Relaxed structures from a DFT study of a Ge vacancy near the interface of SiO2 on Si0.5Ge0.5(001) strained to Si

They can include metastable forms and reference structures, such as a clean host or a free molecule. Learned potentials proposed many of the starting structures, and made any amorphous part.

A periodic cell (Ge43H6O69Si89, charge +4), relaxed in r2SCAN:
207
Lattice="10.8886 0 0 0 10.8886 0 0.5626 0.159 30.5215" pbc="T T T"
O 2.84 8.159 0.144
O 8.368 2.663 0.263
Si 1.67 7.073 0.53
Si 1.296 1.203 0.641
Si 4.379 4.136 0.569
Si 3.928 9.316 0.579
Si 7.273 1.527 0.713
Si 7.476 7.318 0.705
Si 9.106 9.086 0.673
Si 9.455 3.779 0.791
Si 2.799 5.389 1.865
Ge 0.103 8.219 1.943
Ge 5.613 8.207 1.92
Ge 5.688 2.774 2.029
Si 8.301 5.485 1.982
Si 2.8 10.87 1.983
Ge 0.131 2.625 2.14
Si 8.281 10.803 2.106
Ge 4.206 1.364 3.341
Ge 4.201 6.754 3.271
Si 1.534 4.07 3.369
Si 7.007 4.133 3.422
Ge 9.701 6.777 3.41
Si 1.482 9.529 3.378
Ge 9.63 1.266 3.499
Si 6.874 9.531 3.452
Si 2.869 8.151 4.745
Si 2.875 2.741 4.794
Ge 0.173 5.379 4.841
Ge 5.558 5.427 4.824
Si 8.296 8.177 4.797
Si 8.317 2.747 4.852
Ge 0.135 10.788 4.911
Ge 5.527 10.874 4.862
Ge 1.529 1.349 6.21
Ge 6.962 1.366 6.225
Si 9.673 4.05 6.239
Si 4.199 4.064 6.213
Ge 1.567 6.787 6.208
Ge 6.972 6.806 6.213
Si 4.154 9.479 6.203
Si 9.608 9.47 6.26
Ge 5.588 2.751 7.65
Si 2.874 5.389 7.649
Si 8.325 5.406 7.615
Ge 0.153 8.149 7.642
Si 2.823 10.808 7.622
Si 8.285 10.851 7.65
Ge 0.146 2.709 7.684
Ge 5.562 8.179 7.652
Ge 4.168 1.313 8.967
Si 7.012 4.086 9.018
Ge 9.664 6.758 9.041
Si 6.942 9.533 9.046
Ge 9.611 1.323 9.093
Si 1.564 4.04 9.057
Ge 4.202 6.76 9.081
Si 1.509 9.488 9.061
Si 2.928 2.691 10.448
Si 8.297 8.169 10.395
Ge 5.543 10.899 10.444
Si 8.254 2.745 10.494
Ge 5.63 5.347 10.483
Ge 11.055 5.353 10.459
Si 2.851 8.157 10.486
Ge 11.022 10.817 10.496
Ge 6.993 6.818 11.85
Si 4.187 9.542 11.845
Si 9.531 9.522 11.83
Ge 1.562 1.346 11.854
Ge 6.643 1.618 11.901
Si 4.447 3.803 11.868
Si 9.681 4.026 11.871
Ge 1.609 6.663 11.886
Si 8.34 5.398 13.226
Ge 10.925 8.064 13.203
Ge 5.596 8.234 13.217
Si 8.094 10.947 13.17
Ge 11.091 2.717 13.286
Si 3.088 5.223 13.294
Si 2.846 10.829 13.303
Ge 9.598 1.256 14.498
Ge 4.311 6.81 14.63
Si 1.426 9.388 14.568
Si 1.638 4.032 14.686
Si 6.956 9.529 14.659
Ge 9.635 6.738 14.849
Si 7.334 4.417 15.033
Ge 4.003 1.144 15.062
Si 2.821 8.14 15.949
Si 10.942 10.732 15.862
Si 8.465 2.658 16.038
Ge 0.305 5.369 16.128
Si 8.287 8.252 16.121
Ge 5.85 5.796 16.221
Ge 5.755 10.909 16.185
Si 3.028 2.993 16.31
O 1.085 0.934 16.526
Si 10.162 3.621 17.34
Si 3.965 9.655 17.282
Si 4.289 4.586 17.432
Si 1.879 6.589 17.444
Si 9.491 9.766 17.42
Si 7.382 1.201 17.517
Si 0.833 1.956 17.776
O 2.327 2.618 17.783
O 3.115 5.628 17.922
Ge 6.996 7.265 17.883
O 8.457 10.937 17.948
H 3.032 10.596 17.959
O 5.071 3.966 18.694
H 9.68 4.036 18.664
O 1.167 7.226 18.744
O 10.058 8.961 18.711
O 6.872 2.038 18.792
Si 5.335 8.651 18.9
O 11.233 1.084 19.032
O 7.591 4.523 19.433
Si 6.384 3.432 19.474
O 9.654 6.432 19.473
Si 10.701 7.685 19.503
Si 8.088 6.051 19.739
O 5.89 9.961 19.7
O 4.675 7.627 19.982
Si 10.982 1.221 20.645
O 9.394 1.193 21.001
O 0.759 2.627 21.037
O 5.925 3.129 20.961
O 11.095 8.163 20.981
O 4.674 0.835 21.34
O 7.839 6.348 21.305
Si 5.659 10.457 21.252
O 0.771 10.791 21.303
O 3.318 3.044 21.488
Si 4.55 7.703 21.621
Si 4.745 2.389 21.796
O 7.094 10.899 21.798
O 1.61 5.001 21.864
Si 1.816 3.382 22.005
O 3.035 7.307 21.993
O 4.976 9.213 22.037
Si 10.988 9.463 21.957
Si 8.636 0.28 22.128
O 9.406 9.745 22.177
O 5.531 6.655 22.341
Si 7.011 6.129 22.703
Si 2.343 6.09 22.814
O 7.001 4.575 23.162
O 5.209 2.566 23.331
O 0.828 9.167 23.354
O 8.729 1.021 23.548
O 1.509 2.815 23.481
O 3.505 5.269 23.59
O 1.358 6.677 23.941
O 7.61 7.016 23.911
Si 6.222 3.538 24.15
H 1.951 3.194 24.248
Si 0.654 8.024 24.484
O 9.994 7.695 24.687
Si 8.085 1.227 25.007
O 7.22 2.596 24.999
Si 3.917 5.138 25.137
O 5.359 4.423 25.195
Si 8.562 7.227 25.204
O 7.178 10.815 25.396
O 2.752 4.189 25.768
O 3.993 6.587 25.836
O 1.281 8.523 25.873
O 9.311 1.412 26.047
O 8.693 5.816 26.012
O 7.993 8.39 26.187
O 5.454 8.819 26.172
H 2.741 10.573 26.255
Si 6.889 9.558 26.384
O 0.759 2.67 26.626
Si 4.542 7.68 26.893
Si 2.123 9.421 26.918
Si 10.162 2.235 27.13
Si 2.036 3.554 27.061
O 9.377 3.616 27.493
Si 8.963 5.188 27.473
O 3.277 8.45 27.558
O 3.115 2.614 27.818
O 5.279 4.169 27.916
O 6.914 10.173 27.899
O 1.627 4.769 28.044
O 5.411 6.857 28.009
O 1.129 9.97 28.089
O 5.392 1.471 28.247
O 10.173 6.044 28.183
O 7.607 5.348 28.344
O 10.372 1.214 28.395
Si 4.561 2.833 28.485
Si 6.021 5.466 28.561
Si 6.164 0.236 28.949
Si 0.586 5.532 28.993
Si 11.011 10.766 29.051
O 9.88 9.734 29.64
O 1.412 6.719 29.742
H 7.737 7.229 29.805
O 5.104 10.224 29.802
O 7.255 0.898 29.953
H 2.416 2.212 30.116
O 4.392 3.129 30.089
O 10.933 4.481 30.103
O 5.747 5.394 30.186
O 0.875 0.283 30.442

A periodic cell (Ge43H6O69Si89, charge +2), relaxed in r2SCAN:
207
Lattice="10.8886 0 0 0 10.8886 0 0.5626 0.159 30.5215" pbc="T T T"
O 2.856 8.142 0.139
O 8.375 2.652 0.26
Si 4.388 4.131 0.613
Si 1.682 7.066 0.568
Si 3.932 9.303 0.607
Si 1.308 1.213 0.688
Si 7.275 1.527 0.749
Si 7.492 7.323 0.742
Si 9.124 9.084 0.72
Si 9.451 3.768 0.821
Si 2.796 5.378 1.867
Ge 5.615 8.205 1.93
Ge 5.708 2.777 2.045
Si 8.307 5.476 1.99
Ge 0.124 8.212 1.954
Si 2.805 10.857 1.995
Si 8.274 10.8 2.11
Ge 0.115 2.62 2.162
Ge 4.204 6.743 3.291
Ge 4.211 1.361 3.354
Si 1.534 4.062 3.387
Ge 9.71 6.769 3.421
Si 1.487 9.525 3.412
Ge 9.622 1.252 3.532
Si 7.016 4.137 3.458
Si 6.873 9.53 3.468
Si 2.871 8.145 4.739
Si 2.881 2.738 4.793
Ge 0.17 5.37 4.85
Ge 5.554 5.416 4.827
Si 8.3 8.172 4.789
Si 8.321 2.741 4.852
Ge 0.138 10.787 4.915
Ge 5.524 10.864 4.87
Ge 1.534 1.348 6.218
Ge 6.956 1.369 6.231
Si 4.197 4.059 6.226
Ge 1.569 6.784 6.213
Ge 6.976 6.803 6.216
Si 4.15 9.466 6.217
Si 9.67 4.041 6.256
Si 9.612 9.463 6.258
Si 2.871 5.385 7.648
Si 8.31 5.397 7.614
Ge 0.147 8.145 7.637
Si 2.823 10.807 7.619
Si 8.282 10.844 7.636
Ge 0.153 2.709 7.685
Ge 5.583 2.746 7.654
Ge 5.569 8.168 7.652
Ge 4.17 1.31 8.98
Si 7.005 4.071 9.035
Ge 9.658 6.749 9.034
Si 6.948 9.527 9.039
Ge 9.62 1.308 9.074
Si 1.561 4.047 9.063
Ge 4.206 6.742 9.091
Si 1.506 9.485 9.051
Si 8.292 8.158 10.391
Ge 5.558 10.897 10.446
Si 2.913 2.688 10.45
Si 8.269 2.725 10.48
Ge 5.609 5.306 10.517
Ge 11.048 5.359 10.458
Si 2.853 8.161 10.469
Ge 11.013 10.805 10.483
Ge 1.547 1.334 11.84
Ge 6.975 6.814 11.845
Si 9.543 9.503 11.819
Si 4.174 9.555 11.834
Ge 6.704 1.574 11.9
Si 4.379 3.792 11.932
Si 9.672 4.028 11.863
Ge 1.594 6.69 11.867
Si 8.334 5.406 13.213
Ge 10.945 8.087 13.204
Ge 5.584 8.248 13.203
Si 8.116 10.913 13.159
Ge 11.082 2.719 13.264
Si 3.035 5.262 13.286
Si 2.864 10.877 13.289
Ge 9.598 1.254 14.483
Ge 4.295 6.825 14.614
Si 1.454 9.424 14.552
Si 1.599 4.055 14.673
Si 6.92 9.555 14.658
Ge 4.149 1.415 14.775
Ge 9.619 6.76 14.816
Si 7.315 4.4 14.999
Si 10.936 10.73 15.848
Si 2.827 8.166 15.944
Si 8.456 2.657 16.017
Ge 11.16 5.388 16.113
Si 8.256 8.257 16.094
Ge 5.654 10.961 16.121
Si 3.037 3.012 16.237
Ge 5.836 5.787 16.188
O 1.073 0.92 16.531
Si 10.156 3.623 17.317
Si 3.978 9.661 17.291
Si 4.258 4.603 17.396
Si 1.861 6.605 17.409
Si 9.457 9.767 17.386
Si 7.331 1.192 17.453
Si 0.852 1.974 17.747
O 2.355 2.611 17.726
O 3.093 5.647 17.91
Ge 6.973 7.26 17.852
O 8.419 10.939 17.911
H 3.028 10.591 17.959
O 6.835 2.035 18.744
O 5.039 3.981 18.667
H 9.678 4.012 18.653
O 1.141 7.241 18.713
O 10.018 8.972 18.698
Si 5.32 8.636 18.89
O 0.366 1.138 19.037
Si 6.355 3.428 19.425
O 7.569 4.515 19.41
O 9.634 6.432 19.461
Si 10.672 7.692 19.467
Si 8.06 6.049 19.699
O 5.91 9.931 19.709
O 4.697 7.608 20.003
Si 10.974 1.234 20.637
O 5.902 3.128 20.922
O 9.383 1.194 20.992
O 11.079 8.161 20.95
O 0.734 2.628 21.095
Si 5.658 10.45 21.24
O 4.666 0.827 21.316
O 7.812 6.338 21.277
O 0.753 10.791 21.284
O 3.304 3.029 21.497
Si 4.562 7.701 21.632
Si 4.742 2.381 21.77
O 7.079 10.916 21.811
O 1.612 4.999 21.886
Si 10.97 9.456 21.925
Si 1.813 3.38 22.035
O 3.047 7.302 22.009
O 4.972 9.219 22.047
Si 8.629 0.278 22.117
O 9.387 9.736 22.148
O 5.538 6.671 22.389
Si 7.024 6.125 22.694
Si 2.349 6.091 22.83
O 7.003 4.568 23.151
O 5.222 2.554 23.303
O 0.809 9.163 23.323
O 8.746 0.997 23.548
O 1.528 2.827 23.52
O 3.501 5.262 23.61
O 1.359 6.687 23.948
O 7.664 6.994 23.897
Si 6.227 3.524 24.132
H 1.971 3.217 24.282
Si 0.665 8.044 24.48
O 10.012 7.717 24.731
Si 8.101 1.217 25.007
O 7.228 2.581 24.976
O 5.363 4.397 25.186
Si 3.928 5.127 25.154
Si 8.577 7.221 25.217
O 7.194 10.807 25.409
O 2.762 4.19 25.794
O 4.025 6.58 25.84
O 1.327 8.575 25.837
O 9.33 1.421 26.036
O 8.711 5.812 26.024
O 7.979 8.378 26.189
O 5.451 8.825 26.196
H 2.791 10.59 26.322
Si 6.891 9.559 26.408
O 0.772 2.671 26.649
Si 4.552 7.672 26.915
Si 2.141 9.43 26.941
Si 10.17 2.229 27.145
Si 2.046 3.555 27.095
O 9.379 3.609 27.494
Si 8.974 5.184 27.493
O 3.272 8.425 27.567
O 3.128 2.616 27.841
O 5.289 4.165 27.925
O 6.922 10.177 27.915
O 5.423 6.848 28.022
O 1.633 4.774 28.065
O 1.116 9.958 28.086
O 10.187 6.034 28.194
O 5.396 1.461 28.252
O 7.613 5.345 28.348
O 10.366 1.193 28.39
Si 4.577 2.827 28.513
Si 6.027 5.457 28.591
Si 6.167 0.232 28.981
Si 0.591 5.527 29.032
Si 11.018 10.76 29.076
O 9.899 9.733 29.674
O 1.412 6.714 29.771
H 7.754 7.243 29.837
O 5.104 10.213 29.813
O 7.252 0.904 29.973
O 4.426 3.12 30.109
O 10.928 4.463 30.114
H 2.44 2.245 30.188
O 5.753 5.386 30.204
O 0.913 0.304 30.427

A periodic cell (Ge43H6O69Si89, charge +1, net moment 1 μB), relaxed in r2SCAN:
207
Lattice="10.8886 0 0 0 10.8886 0 0.5626 0.159 30.5215" pbc="T T T"
O 2.846 8.152 0.142
O 8.361 2.663 0.257
Si 4.384 4.135 0.614
Si 1.675 7.072 0.574
Si 3.922 9.312 0.615
Si 1.3 1.219 0.691
Si 7.265 1.534 0.75
Si 7.483 7.331 0.744
Si 9.118 9.092 0.724
Si 9.439 3.774 0.827
Si 2.791 5.383 1.865
Ge 5.607 8.213 1.935
Ge 5.698 2.785 2.047
Si 8.298 5.485 1.994
Ge 0.116 8.219 1.956
Si 2.796 10.866 2.002
Si 8.265 10.809 2.108
Ge 0.1 2.621 2.166
Ge 4.195 6.749 3.293
Ge 4.201 1.373 3.358
Si 1.525 4.068 3.382
Ge 9.699 6.779 3.424
Si 1.474 9.536 3.415
Ge 9.608 1.256 3.539
Si 7.005 4.145 3.461
Si 6.865 9.541 3.469
Si 2.861 8.151 4.741
Si 2.867 2.748 4.799
Ge 0.167 5.382 4.846
Ge 5.547 5.427 4.836
Si 8.291 8.185 4.795
Si 8.309 2.751 4.859
Ge 0.125 10.793 4.923
Ge 5.519 10.879 4.872
Ge 1.516 1.361 6.223
Ge 6.949 1.377 6.242
Si 4.182 4.072 6.23
Si 9.667 4.053 6.247
Ge 1.556 6.797 6.216
Ge 6.963 6.822 6.22
Si 4.145 9.478 6.208
Si 9.6 9.473 6.272
Si 8.316 5.414 7.609
Si 2.808 10.808 7.612
Ge 11.026 2.725 7.696
Ge 5.569 2.758 7.658
Si 2.858 5.404 7.657
Ge 5.559 8.193 7.662
Ge 11.026 8.151 7.651
Si 8.277 10.854 7.654
Ge 4.146 1.309 8.964
Si 6.998 4.104 9.013
Ge 9.596 1.336 9.096
Si 1.548 4.06 9.074
Ge 4.193 6.773 9.088
Ge 9.65 6.757 9.053
Si 1.497 9.497 9.063
Si 6.937 9.545 9.064
Si 2.919 2.703 10.445
Si 8.282 8.162 10.417
Si 8.222 2.748 10.496
Ge 5.613 5.356 10.488
Ge 11.03 5.358 10.49
Si 2.85 8.181 10.491
Ge 11.012 10.835 10.495
Ge 5.545 10.929 10.454
Si 6.569 1.699 11.825
Si 9.533 9.528 11.823
Ge 1.565 1.349 11.857
Si 4.519 3.721 11.86
Si 9.625 4.043 11.898
Ge 1.618 6.673 11.893
Ge 6.99 6.791 11.879
Si 4.171 9.582 11.859
Ge 8.005 0.114 13.139
Ge 10.956 8.109 13.219
Ge 5.571 8.234 13.22
Ge 11.067 2.722 13.283
Si 3.112 5.187 13.27
Si 8.287 5.371 13.326
Si 2.903 10.927 13.349
Ge 9.566 1.281 14.514
Ge 4.288 6.795 14.629
Si 1.468 9.457 14.551
Si 1.626 4.039 14.67
Si 6.872 9.555 14.691
Ge 9.62 6.768 14.767
Ge 4.234 1.464 14.851
Si 7.004 4.161 14.88
Si 2.805 8.146 15.943
Si 10.917 10.731 15.852
Si 8.389 2.676 16.032
Ge 11.151 5.388 16.075
Si 8.264 8.259 16.082
Ge 5.828 5.749 16.199
Ge 5.615 10.91 16.211
Si 3.038 2.998 16.27
O 1.04 0.938 16.529
Si 10.11 3.639 17.284
Si 3.951 9.601 17.344
Si 4.234 4.617 17.411
Si 1.83 6.589 17.403
Si 9.444 9.764 17.386
Si 7.323 1.172 17.468
Si 0.808 2.001 17.734
O 2.318 2.617 17.75
Ge 6.959 7.238 17.819
O 3.056 5.644 17.942
O 8.415 10.928 17.944
H 2.986 10.518 18.014
H 9.704 4.075 18.63
O 5.014 3.98 18.687
O 1.112 7.229 18.71
O 10.002 8.968 18.704
O 6.815 2.019 18.765
Si 5.325 8.591 18.905
O 11.207 1.163 19.028
Si 6.337 3.421 19.424
O 7.556 4.502 19.423
O 9.611 6.427 19.486
Si 10.649 7.683 19.463
Si 8.029 6.049 19.679
O 5.898 9.901 19.729
O 4.755 7.556 20.05
Si 10.944 1.241 20.623
O 5.888 3.127 20.931
O 11.066 8.156 20.95
O 9.357 1.199 21
O 0.708 2.626 21.108
Si 5.641 10.439 21.244
O 4.653 0.82 21.326
O 7.759 6.344 21.262
O 0.727 10.795 21.264
O 3.285 3.019 21.51
Si 4.571 7.691 21.663
Si 4.73 2.376 21.769
O 7.058 10.91 21.832
O 1.596 4.995 21.886
Si 10.954 9.458 21.906
Si 1.794 3.375 22.035
O 3.045 7.296 22.015
Si 8.61 0.275 22.118
O 4.952 9.218 22.069
O 9.373 9.736 22.151
O 5.527 6.684 22.479
Si 7.024 6.127 22.698
Si 2.333 6.09 22.824
O 7.007 4.569 23.162
O 5.207 2.558 23.307
O 0.8 9.176 23.307
O 1.505 2.836 23.529
O 8.734 0.994 23.553
O 3.475 5.256 23.615
O 1.338 6.694 23.938
O 7.71 6.989 23.885
Si 6.216 3.526 24.13
H 1.966 3.226 24.28
Si 0.674 8.065 24.47
O 10.027 7.756 24.781
Si 8.088 1.219 25.008
O 7.211 2.58 24.982
O 5.355 4.405 25.184
Si 3.918 5.13 25.153
Si 8.589 7.229 25.22
O 7.185 10.808 25.418
O 2.758 4.192 25.804
O 4.011 6.583 25.843
O 1.376 8.604 25.805
O 9.316 1.426 26.041
O 8.725 5.818 26.025
O 7.961 8.371 26.192
O 5.437 8.829 26.198
Si 6.88 9.557 26.411
H 2.817 10.615 26.366
O 0.766 2.67 26.65
Si 4.542 7.672 26.916
Si 2.151 9.444 26.944
Si 10.163 2.232 27.145
Si 2.039 3.556 27.099
O 9.378 3.614 27.497
Si 8.975 5.189 27.494
O 3.268 8.427 27.578
O 3.121 2.616 27.846
O 5.285 4.163 27.922
O 6.911 10.173 27.92
O 5.418 6.847 28.018
O 1.623 4.772 28.072
O 1.098 9.953 28.071
O 5.388 1.46 28.248
O 10.182 6.04 28.203
O 7.608 5.348 28.341
O 10.361 1.196 28.389
Si 4.572 2.828 28.514
Si 6.023 5.457 28.588
Si 6.158 0.235 28.984
Si 0.586 5.529 29.041
Si 11.014 10.761 29.072
O 9.894 9.74 29.674
O 1.411 6.718 29.771
H 7.745 7.253 29.838
O 5.094 10.221 29.818
O 7.244 0.914 29.969
O 4.423 3.123 30.107
O 10.921 4.468 30.122
H 2.431 2.261 30.198
O 5.75 5.387 30.199
O 0.925 0.304 30.412

A periodic cell (Ge43H6O69Si89), relaxed in r2SCAN:
207
Lattice="10.8886 0 0 0 10.8886 0 0.5626 0.159 30.5215" pbc="T T T"
O 2.881 8.095 0.146
O 8.394 2.613 0.264
Si 4.419 4.103 0.641
Si 1.706 7.025 0.604
Si 3.947 9.262 0.636
Si 1.329 1.181 0.717
Si 9.146 9.054 0.739
Si 7.291 1.496 0.775
Si 9.469 3.725 0.843
Si 7.52 7.288 0.758
Si 2.822 5.332 1.88
Ge 5.638 8.163 1.942
Si 8.331 5.436 1.999
Ge 0.146 8.177 1.965
Si 2.816 10.808 2.015
Ge 5.731 2.741 2.065
Si 8.285 10.762 2.117
Ge 0.127 2.579 2.183
Ge 4.232 6.691 3.312
Ge 4.233 1.312 3.371
Si 1.568 4.006 3.407
Ge 9.732 6.727 3.433
Si 1.505 9.479 3.442
Si 7.047 4.093 3.481
Si 6.895 9.486 3.486
Ge 9.639 1.197 3.552
Si 2.895 8.09 4.744
Si 2.903 2.673 4.815
Ge 0.212 5.333 4.843
Ge 5.575 5.353 4.841
Si 8.319 8.125 4.798
Si 8.355 2.695 4.861
Ge 0.153 10.738 4.929
Ge 5.54 10.809 4.886
Ge 6.979 1.322 6.234
Si 9.733 3.992 6.247
Ge 1.595 6.743 6.232
Ge 6.991 6.752 6.222
Si 4.169 9.396 6.233
Ge 1.562 1.272 6.255
Si 4.207 4.004 6.251
Si 9.632 9.41 6.278
Si 8.375 5.356 7.57
Si 2.821 10.687 7.65
Si 8.302 10.794 7.631
Ge 0.217 2.679 7.695
Ge 5.597 2.681 7.655
Si 2.886 5.343 7.669
Ge 0.175 8.097 7.658
Ge 5.568 8.086 7.668
Ge 4.173 1.208 8.961
Ge 9.665 1.27 9.042
Si 7.061 4.045 8.956
Ge 9.697 6.691 9.047
Si 6.967 9.449 9.018
Si 1.608 4.01 9.121
Ge 4.203 6.678 9.15
Si 1.526 9.358 9.156
Si 8.297 2.685 10.393
Si 8.325 8.113 10.373
Ge 5.541 10.749 10.4
Si 2.995 2.624 10.461
Ge 5.705 5.274 10.457
Ge 11.05 5.302 10.514
Ge 11.035 10.786 10.48
Si 2.824 7.981 10.65
Ge 6.652 1.56 11.708
Si 4.85 3.429 11.718
Ge 1.551 1.34 11.841
Ge 7.021 6.781 11.84
Si 9.5 9.533 11.793
Si 9.578 4.007 11.862
Si 4.147 9.496 11.896
Ge 1.508 6.466 12.166
Si 8.051 10.95 13.109
Ge 11.074 2.767 13.226
Ge 5.573 8.147 13.216
Ge 10.912 8.155 13.196
Si 8.313 5.419 13.304
Si 2.879 10.935 13.32
Si 4.734 3.983 13.964
Ge 9.585 1.248 14.446
Si 1.6 4.377 14.352
Si 1.489 9.437 14.542
Ge 4.429 6.533 14.627
Si 6.82 9.616 14.641
Ge 4.031 1.632 14.848
Si 6.932 4.273 14.832
Ge 9.571 6.868 14.761
Si 2.853 7.996 15.799
Si 8.282 2.654 15.854
Si 10.956 10.749 15.857
Ge 11.114 5.44 15.997
Ge 5.526 0.14 16.133
Si 8.216 8.351 16.07
Si 2.917 3.242 16.159
Ge 5.973 5.838 16.373
O 1.023 0.999 16.545
Si 9.948 3.68 17.089
Si 3.95 9.526 17.192
Si 7.285 1.224 17.402
Si 4.252 4.7 17.43
Si 1.82 6.599 17.359
Si 9.428 9.822 17.358
O 2.097 2.949 17.602
Si 0.684 2.135 17.652
H 2.869 10.353 17.807
O 8.387 0.104 17.895
Ge 7.027 7.368 17.913
O 3.061 5.711 17.969
H 9.488 4.189 18.392
O 1.097 7.316 18.626
O 6.839 2.111 18.697
O 4.937 3.961 18.716
O 9.949 9.013 18.692
Si 5.296 8.653 18.872
O 11.184 1.341 19.01
Si 6.312 3.466 19.411
O 7.487 4.595 19.448
Si 10.648 7.735 19.419
O 9.65 6.445 19.493
Si 8.058 6.112 19.713
O 5.78 10.002 19.691
O 4.728 7.621 20.026
Si 10.93 1.332 20.604
O 5.899 3.107 20.918
O 11.095 8.216 20.898
O 9.345 1.277 20.996
O 0.696 2.69 21.151
Si 5.61 10.486 21.231
O 0.71 10.861 21.201
O 7.846 6.377 21.312
O 4.605 0.846 21.384
O 3.289 3.079 21.508
Si 4.592 7.721 21.643
Si 4.722 2.412 21.775
Si 10.951 9.517 21.847
O 7.048 10.962 21.762
O 1.603 5.048 21.908
O 3.073 7.334 22.027
Si 8.596 0.318 22.08
Si 1.802 3.429 22.055
O 4.991 9.238 22.07
O 9.364 9.781 22.077
O 5.558 6.696 22.429
Si 7.051 6.151 22.71
Si 2.349 6.139 22.84
O 7.023 4.59 23.169
O 5.2 2.606 23.311
O 0.78 9.238 23.261
O 8.707 0.984 23.541
O 1.538 2.882 23.55
O 3.481 5.296 23.638
O 1.35 6.765 23.935
O 7.701 7.009 23.92
Si 6.227 3.551 24.136
H 2.008 3.267 24.298
Si 0.675 8.141 24.441
O 10.031 7.817 24.762
Si 8.084 1.217 25.006
O 7.211 2.583 24.976
O 5.373 4.434 25.192
Si 3.926 5.139 25.173
Si 8.614 7.254 25.233
O 7.183 10.809 25.431
O 2.778 4.174 25.808
O 1.394 8.698 25.759
O 4.004 6.584 25.872
O 9.326 1.432 26.019
O 8.791 5.842 26.027
O 7.98 8.382 26.215
O 5.45 8.816 26.222
Si 6.888 9.558 26.433
H 2.857 10.654 26.413
O 0.78 2.65 26.655
Si 4.542 7.671 26.945
Si 2.163 9.478 26.947
Si 10.169 2.222 27.142
Si 2.051 3.539 27.107
O 9.39 3.612 27.479
Si 8.996 5.191 27.497
O 3.258 8.434 27.575
O 3.131 2.604 27.858
O 5.29 4.147 27.928
O 6.923 10.169 27.936
O 5.403 6.834 28.047
O 1.625 4.764 28.059
O 1.091 9.96 28.061
O 10.192 6.022 28.241
O 5.391 1.436 28.262
O 7.606 5.349 28.301
O 10.346 1.179 28.38
Si 4.584 2.809 28.531
Si 6.028 5.44 28.6
Si 6.163 0.216 29.012
Si 0.601 5.497 29.066
Si 11.011 10.755 29.081
O 9.908 9.72 29.685
O 1.435 6.673 29.797
O 5.106 10.185 29.832
H 7.783 7.212 29.85
O 7.252 0.895 29.985
O 4.451 3.101 30.12
O 10.947 4.407 30.12
H 2.489 2.218 30.237
O 5.786 5.35 30.21
O 0.934 0.307 30.403
